Calculated properties

According to rVV10, an ultrathin sheet of NiS2 (P21/c) (1 layer) has an ionization potential of 5.4 eV.
According to rMS-RPBEl, a neutral P-on-S antisite in La3P2S (P-3m1) (54-atom cell, from the pure elements) (remark: doubtful: it includes the strain energy of another functional's geometry) has a formation enthalpy of 1.1 eV.
According to PBEsol, Ta2NbGa2 (P4/mbm) (remark: without LO-TO splitting) has an ω_max(Γ) of 310 cm^-1.
According to r²SCAN, the Re_W defect (site 3 of 3) in W5Al2C3 (R-3m) (1 in 20) has an average nearest-neighbor distance at the 3-coordinate dopant site of 2.124 Å.